amorphous In-Zn oxide (In:Zn = 1:2), O atom (bonded to 2 In and 2 Zn; 3.35 Å from the defect) at an O vacancy (charge 0; the missing O was bonded to 2 In and 2 Zn; nearest metals Zn at 2.1 Å, Zn at 2.2 Å, In at 2.3 Å, In at 2.6 Å and Zn at 3.3 Å); HSE06 on r2SCAN geometries (remark: such values missed their lab check; a learned potential made the glass); ¹⁷O quadrupole coupling constant (C_Q) 3.09 MHz
(101) surface of α-cristobalite SiO2 with 4.9 Q³ silanols/nm², band of the Si-O stretch of OH bonded to Si (mixed with the motion of the slab's own bonds; the higher in wavenumber of 2 such; one mode per cell) at the reacting site before the step O-HfCl3* + O → O-HfOCl2* + Cl (earlier: HfCl4 binds at O-H and loses Cl as HCl), supercell cross-section 1.6 nm²; r2SCAN+rVV10 (remark: not checked against measurements); infrared band strength per cell for out-of-plane polarisation 6.6 km/mol
Ge–Si scission in SiGe by F⁻(aq) with NH4⁺(aq) (cluster model: Ge(SiH3)2(OH)-SiH3), 3 extra explicit H2O, [preassociated etchant] = 1 M, direct route, no adduct; ωB97M-V/C-PCM//B3LYP-D4 (remark: this method missed its lab check); relative Gibbs energy of the pre-reactive complex (25 °C, separated reactants as zero) 25.0 kJ/mol; free energy at 25 °C of the bond-cleaved intermediate with a new group on the centre, relative to the isolated reactants 132.8 kJ/mol; Gibbs free energy of the second transition state (H transfer) relative to the separated reactants at 25 °C 134.3 kJ/mol; relative free energy of the product complex (PC) at 25 °C, with the sum of the isolated reactants set to zero 19.7 kJ/mol
gaseous Cu(thd)2⁺, triplet, cation of: bis(2,2,6,6-tetramethyl-3,5-heptanedionato)copper; PBE0-D3(BJ)//ωB97X-D3(BJ) (remark: the singlet is spin-contaminated, so the true gap is probably about twice this; a ground state's spin is unsure); singlet–triplet electronic energy gap (ES − ET) 0.03 eV
a-InGaZnO4 at a low density of 4.75 g/cm³, H atom (neighbours Ga at 1.57 Å (which has 3 O); nearest O at 2.56 and 2.71 Å) at an O vacancy holding one H (charge -1; as H on metal; the missing O was bonded to 2 In, 1 Ga and 1 Zn; nearest metals In at 1.7 Å, Ga at 2.0 Å, In at 2.4 Å, Zn at 2.7 Å and Zn at 3.4 Å); HSE06 on r2SCAN geometries (remark: such values missed their lab check, which had only other elements; a learned potential made the glass; it may ionize in a larger cell; metals trap two of the electrons, and in HSE06 such forms are almost never as stable as charge +1); ²H C_Q 0.067 MHz; electric-field-gradient (EFG) asymmetry η 0.11
rhombohedral BaTiO3, interstitial phosphorus (P_i); r2SCAN with HSE06 band edges + a polaron self-interaction correction (remark: a lower state may be missing; such peaks were too low in GaN); PL peak position for radiative hole capture by the +2 charge state 2.69 eV
a-GaZnO (Ga:Zn = 1:1), O atom (bonded to 1 Ga and 3 Zn; 2.89 Å from the defect) at interstitial H (charge -1; as H on metal; nearest metals Zn at 1.6 Å, Zn at 2.0 Å, Zn at 3.2 Å, Ga at 3.2 Å and Zn at 3.5 Å); DFT (r2SCAN) (remark: such values missed their lab check; a learned potential made the glass; usually not the lowest form at this charge; the sign means little, as η is near 1); ¹⁷O quadrupole coupling constant (C_Q) -2.37 MHz; electric-field-gradient (EFG) asymmetry η 0.94
m-HfO2, zirconium-silicon pair (Zr_Hf–Si_Hf), charge +1, spin 1/2, about C1 symmetry, nucleus: Zr with 7 O at 2.01 to 2.52 Å, part of the defect, 4.1 Å from the atom with the most spin; PBEsol on HSE06 geometries (remark: the isotropic part is numerically unsure by about 3 MHz; the isotropic part lacks core polarization); isotropic component of the ⁹¹Zr hyperfine tensor -0.62 MHz
rutile GeO2, substitutional nitrogen on the oxygen site (N_O), total magnetization (μB): 0 for q = +3, 1 for q = +2; DFT (r2SCAN) (remark: it has rearranged away from the named sites; one charge is never the lowest (negative U); the same atoms are lower as another defect; one charge would lose its carrier to a band; this method missed its lab check); charge-state transition level (2+/3+) referenced to the VBM -0.62 eV; charge-state transition level (2+/3+) under the CBM 3.12 eV
O-site vacancy in amorphous quaternary In–Al–Zn–O, In:Al:Zn = 3:1:2, Fermi level at the conduction band edge, relative to ½O2; hybrid DFT (HSE06) (remark: a learned potential made the glass; not checked against measurements); standard deviation of the defect formation energy across sites (q = +2) 0.70 eV
a-InZnO (In:Zn = 5:1), In atom (neighbours O at 2.18, 2.20, 2.22, 2.26 and 2.32 Å; H at 1.78 Å; nearest metal In at 3.08 Å; 1.78 Å from the defect) at interstitial H (charge -1; as H on metal; nearest metals In at 1.8 Å, In at 2.3 Å, In at 2.5 Å, In at 3.1 Å and In at 3.1 Å); DFT (r2SCAN) (remark: not checked against measurements; a learned potential made the glass; usually not the lowest form at this charge; includes a lasting rearrangement of the glass; without the cell's charged background, about 0.2 eV higher per unit of positive charge; with the core hole its sign may differ); In 1s binding energy shift without final-state effects, relative to the In average in the defect-free film 0.33 eV; initial-state indium 1s core-electron binding energy minus that of the same atom without the defect -0.17 eV
Si, sulfur-platinum pair (S_Si–Pt_Si), total spin moment of 1 μB in the -1 charge state and 0 μB in the -2 charge state, with a metastable structure in the -1 charge state; HSE06 + one-dimensional multiphonon theory (remark: it has rearranged away from the named sites; one charge is never the lowest (negative U); other routes probably dominate; such values missed their lab check badly, and real capture can be far faster); direct multiphonon electron capture cross-section at 300 K, charge state -1 7.1e-24 cm²; direct multiphonon electron capture cross-section at 450 K, charge state -1 1.3e-21 cm²; direct multiphonon electron capture coefficient at 300 K for the defect in charge state -1 1.5e-16 cm³/s; Eσ for electron capture near 300 K, initial charge state q = -1 0.38 eV
β-Si3N4(0001) functionalized with NH2 at 6.0/nm² and NH at 6.0/nm², band of the symmetric N-H stretch of weakly hydrogen-bonded NH2 bonded to Si (3 modes per cell) at the reacting site before the step N-H* + Ru(EtCp)(dmpd) → N-Ru(EtCp)* + Hdmpd (dmpd = 2,4-dimethylpentadienyl), supercell cross-section 1.5 nm²; r2SCAN+rVV10 (remark: such values missed their lab check in r2SCAN+rVV10); intensity-weighted average harmonic wavenumber 3498 1/cm; harmonic freq. (deuterated, H → D) 2529 1/cm
Pbcn-phase HfO2 with Y and W substituting 12.5% and 6.25% of the cations, respectively, zero pressure, one Hf26Y4W2O64 SQS; r2SCAN+rVV10 (remark: not checked against measurements); total energy difference with respect to the polar Pca2_1 polymorph 56.3 meV per formula unit
clean (010) face of orthorhombic NiSi (Pnma, shortest axis b), surface Ni atom (bonded to 4 Si, and to C of the adsorbate; 0.3 Å above the adsorbate-free surface's top heavy atom; one of 2 alike) beside intact adsorbed dicobalt hexacarbonyl tert-butylacetylene, surface concentration Γ = 0.44 nm⁻²; r2SCAN+rVV10 (remark: the thin slab distorts; the surface is metastable, as it has a lower form; partly dissociated, with a bond stretched by over 18%; a bond of the surface opens); minimum Ni–Si bond length 2.34 Å; length of the longest nickel–silicon bond 2.43 Å; surface–adsorbate Ni–C bond length 1.98 Å
a-SrTiO3, reaction Sr-O + HCl → Sr-Cl + H-O of one molecule with one Sr-O bond, site picked for a low product: 2.44 Å bond, attacked Sr coordinated by 7 O, leaving O coordinated by 1 Ti and 3 Sr at 100°, 105°, 111° to the bond; PBE0-D3(BJ) on r2SCAN+rVV10 geometries (remark: a learned potential made the glass; the molecule splits at another bond first; the attacked bond doesn't fully break); computed Eg(Γ) of the product cell 5.12 eV
VN (P-6m2), Cl trapped at a vacancy of N, Cl next to 6 V and 8 N; r2SCAN+rVV10 on rescaled r2SCAN geometries (remark: not checked against measurements; the lowest interstitial has a host atom off its site, which may take a high barrier to reach; in the undisturbed crystal it would dissolve less, bind to vacancies much more strongly and perhaps move faster; the small cell strains the interstitial, raising its energy); Eb of interstitial Cl to the vacancy (no ZPE, Eb > 0 for attraction) 8.44 eV; zero-point-corrected vacancy binding energy E_bind of interstitial Cl (ZPE from r2SCAN, positive when binding is favorable) 8.44 eV
Br-precovered Mo(321) (6.3 Br per nm²) with adsorbed OH, cell cross-section 1.11 nm^2; rev-vdW-DF2 (remark: this method missed its lab check on clean surfaces); E_f (vs. H2O(g), H2(g)) -1.33 eV; ΔΔE_ads vs. clean surface (positive = weaker binding) 0.48 eV
Hf grain-boundary diffusion in the (10-11)[1-210] symmetric tilt GB of HCP Ru; RPBE (remark: the same calculation in r2SCAN missed its lab check); Q = E_f + Em along [1-210] (E_f = 0 if no defect must form) 3.50 eV; Q = E_f + Em along [10-1-2] (E_f = 0 if no defect must form) 4.27 eV; minimum activation energy over directions, referenced to bulk diffusion -1.01 eV; activation enthalpy of s·δ·Dgb relative to volume diffusion, lowest-energy direction -1.51 eV
3C-SiC (F-43m, No. 216), boron-boron pair (B_Si–B_C), 3C polytype, defect charge -1, C_3v-symmetric configuration; HSE06 at r2SCAN's lattice; ⟨d(B–C)⟩ over 3 C neighbours of the defect B closest to C 1.696 Å; ⟨d(B–Si)⟩ over 3 Si neighbours of the defect B closest to Si 1.934 Å
SiCl2I2(ads) → SiCl2I(ads) + I(ads) on Si-terminated Mo5Si3(110); r2SCAN+rVV10//rev-vdW-DF2 (remark: the same calculation in rev-vdW-DF2 missed its lab check; DFT didn't follow the whole path); Ea from the adsorbed reactant 0.23 eV; TS energy vs. gas-phase reactant -0.52 eV
hydroxylated monoclinic ZrO2(001) (bridging OH density 7.5 nm⁻²), band of the antisymmetric Zr-O stretch of OH bonded to two Zr (2 modes per cell) at the reacting site after the step O-H* + HfCl4 → O-HfCl3* + HCl, supercell cross-section 1.1 nm²; DFT-PBEsol (remark: not checked against measurements; the product may have lower forms; less sure, as it couples to atoms that were held); infrared band strength per cell for out-of-plane polarisation 11 km/mol
a-GaZnO (Ga:Zn = 1:2), Ga atom (bonded to 4 O; 2.17 Å from the defect) at an O vacancy (charge +2; the missing O was bonded to 1 Ga and 2 Zn; nearest metals Zn at 1.9 Å, Ga at 2.2 Å, Zn at 2.6 Å, Ga at 3.2 Å and Ga at 3.9 Å); DFT (r2SCAN) (remark: not checked against measurements; a learned potential made the glass; includes a lasting rearrangement of the glass; without the cell's charged background, about 0.2 eV higher per unit of positive charge; with the core hole its sign may differ); Ga 1s binding energy shift without final-state effects, relative to the Ga average in the defect-free film 0.56 eV; initial-state gallium 1s core-electron binding energy minus that of the same atom without the defect 0.64 eV
bare Ir(111), ordered monolayer of the phosphonic acid C11H26NO3P (R-PO(OH)2 → RPO3H* + ½ H2, R = 11-aminoundecyl), 3.93 molecules per nm², 1 per cell; BEEF-vdW on rev-vdW-DF2 geometries (remark: not checked against measurements); work function of the bare surface 5.71 eV
MgAl2O4 spinel (Fd-3m, No. 227), substitutional erbium on the magnesium site (Er_Mg), under the most favourable growth conditions for the dopant, Δμ_Er = -1.71 eV and Δμ_Mg = -0.73 eV relative to the elemental phases; r2SCAN with HSE06 band edges (remark: the guest's 4f shell is frozen; not checked against measurements); formation energy E_f of the defect with charge +1 for a Fermi level at the top of the valence band -3.13 eV; formation energy E_f of the defect with charge -1 for a Fermi level at the top of the valence band 11.63 eV; ΔHf (EF = E_VBM + Eg/2) 0.47 eV
InF3(01-12) slab, ligand transfer F* + AlCl(CH3)2 → Cl* + AlF(CH3)2, which hands Cl to a top In atom (originally bonded to 6 F; already with 1 Cl in place of as many F), 1.17 nm^2 surface supercell; transition-state theory on RPBE//r2SCAN+rVV10 (remark: r2SCAN+rVV10 missed its lab check on barriers; a barrierless path may exist; a higher saddle may lie on the way; a lower path may exist; other bonds change too; the barrier may be largely the molecule's release from another site); log10 of the rate coefficient in s⁻¹ for crossing the activation barrier from the adsorbed state, 150 °C -10.1; log10 of the rate coefficient in s⁻¹ for crossing the activation barrier from the adsorbed state, 250 °C -5.8; log10 of the rate coefficient in s⁻¹ for crossing the activation barrier from the adsorbed state, 350 °C -2.9
Ru occupying Si sites at the coincidence-lattice interface of tetragonal MoSi2(110) against Ta-terminated TaN(0001) (WC structure), one solute atom per 0.71 nm², with TaN strained 2.8% and 2.5% to fit a 4:9 surface-cell match at 0.1° rotation; DFT (r2SCAN) (remark: not checked against measurements; an idealized interface, with no sites tried inside the TaN; may not be fully relaxed; the host has moments that may be an artifact; the conductor would break within itself first); FS segregation energy on the TaN side of the fracture with respect to substitutional solute in bulk MoSi2 (negative favors segregation) -3.01 eV
clean InAs(110) slab, band of the antisymmetric Hf-Cl stretch of Cl bonded to Hf (one mode per cell) at the reacting site after the step HfCl4 → HfCl3* + Cl*, supercell cross-section 1.6 nm²; DFT-PBEsol (remark: not checked against measurements; the product may have lower forms); infrared band strength per cell for out-of-plane polarisation 0.0 km/mol
amorphous mixed oxide of indium, gallium and zinc in the atomic proportions 1:3:2, Zn atom (bonded to 3 O; 3.23 Å from the defect) at interstitial H (charge -1; as a hydroxyl; nearest metals Ga at 2.4 Å, Ga at 2.7 Å, Ga at 2.7 Å, Zn at 2.7 Å and Zn at 2.7 Å); LAK on r2SCAN geometries (remark: such values missed their lab check; a learned potential made the glass; metals trap two of the electrons, and in HSE06 such forms are almost never as stable as charge +1; includes a lasting rearrangement of the glass); ⁶⁷Zn NQCC (C_Q) 49.8 MHz
TiN (Fm-3m, No. 225), Ta randomly substituted for Ti, Ti-site fraction 24%, overall site fraction 12.0/100, no phonons, direction-averaged; r2SCAN + Kubo-Greenwood on PBEsol geometries (remark: spin-orbit coupling, which is left out, could raise it); ρ0 3.9 micro-ohm cm; specific residual resistivity of the defects ρ0/c 0.32 μΩ cm per % of sites
a-InZnO (In:Zn = 2:1), O atom (bonded to 2 In and 2 Zn at 1.91 to 2.24 Å), pristine structure from quench run 7; HSE06 on r2SCAN geometries (remark: such values missed their lab check; a learned potential made the glass); ¹⁷O quadrupole coupling constant (C_Q) 2.50 MHz
a-GaZnO (Ga:Zn = 1:5), Ga atom (neighbours O at 1.82, 1.87 and 1.89 Å; H at 1.61 Å; nearest metal Ga at 2.75 Å; 1.61 Å from the defect) at an O vacancy holding one H (charge +1; as H on metal; the missing O was bonded to 1 Ga and 3 Zn; nearest metals Ga at 1.8 Å, Zn at 2.1 Å, Zn at 2.6 Å, Zn at 2.8 Å and Ga at 3.2 Å); LAK on r2SCAN geometries (remark: such values missed their lab check; a learned potential made the glass); ⁷¹Ga C_Q 18.1 MHz; electric-field-gradient (EFG) asymmetry η 0.20